First-principles data

Ge3Sn (C2/m), (110) surface, 8.0 Å film, hydrogen-capped by PET-OMat-S (machine-learned potential) -> γ (relative to bulk and molecular H2) 0.351 J m-2
HfFeGe (P31m), neutral vacancy on the germanium sublattice (next to 3 Fe and 6 Hf), 27-atom cell, from the pure elements by DFT-PBEsol (remark: doubtful) -> E_form 3.56 eV
AlP (aluminum phosphide), slab cut parallel to the (110) plane, about 12 Å thick by DFT-PBEsol -> VBM depth below vacuum 5.74 eV
Ge5Si (P3m1) by DFT-r2SCAN -> theoretical largest Eg near the Fermi energy 0.231 eV, theoretical energy gap between occupied and unoccupied states 0.231 eV
MgZnSSe (P3m1), neutral S vacancy, 36-atom cell, from the pure elements by PET-OMat-S (machine-learned potential) -> E_form 3.63 eV
In2AlAsSb2 (F222) by DFT-PBEsol -> DOS near EF (about ±0.4 eV) 0.384 states/eV per atom
GeSiO4(100) (Cmmm), 12.3 Å film by DFT-PBE -> conduction band minimum below the vacuum level 5.60 eV
CdS (cadmium sulfide), slab cut parallel to the (11-20) plane, about 8 Å thick by DFT-PBE -> conduction band minimum below the vacuum level 4.06 eV
Al2PAs (Cm), neutral vacancy on the phosphorus sublattice (site 1 of 3), 36-atom cell, from the pure elements by SevenNet-0 (machine-learned potential) -> E_form 3.83 eV
W2Ta (P-3m1) by WC -> DOS near EF (about ±0.2 eV) 0.448 states/eV per atom, Fermi velocity averaged over the Fermi surface 7.149 10⁵ m/s
NbS2 (niobium disulfide) (P-3m1), ultrathin sheet, 1 layer by vdW-DF -> formation energy from the elements -1.16 eV atom⁻¹
tetragonal chromium monoboride(110), 5.1 Å film by DFT-PBEsol -> vacuum work function 5.12 eV [expt.: CrB (Cmcm): work function = 3.02 eV (extrapolated to 0 K from linear high-temperature dependence)]
GeSi3O8 (Cmmm), neutral Si vacancy (site 2 of 2), 24-atom cell, from the pure elements by DFT-PBEsol -> E_form 14.11 eV
PdNiSi2(010) (Pmn2_1), 16.1 Å film by DFT-r2SCAN -> surface energy γ 1.79 J m-2
In2GaSe2S (Cm), ultrathin sheet, 2 layers by MACE-MPA-0+D3(BJ) (machine-learned potential) -> cleavage energy 0.28 J m-2
GeBi3SbSe7 (P3m1), neutral native antimony interstitial, 36-atom cell, from the pure elements by rVV10 -> E_form 2.39 eV